Computed values

Ca3ZnGe5O14 (P321) | r2SCAN | mean phonon frequency (Ca): 197 cm-1 | mean phonon frequency (Zn): 182 cm-1 | mean phonon frequency (Ge): 286 cm-1 | mean phonon frequency (O): 461 cm-1
CuAlZrS4 (Imma, No. 74) | r2SCAN | mean phonon frequency: 221 cm-1 | Debye temperature of the mean phonon frequency: 424 K | widest phonon gap: 0 cm-1 | zero point energy: 41.1 meV/atom | isochoric specific heat at 298 K: 0.505 J/(g K)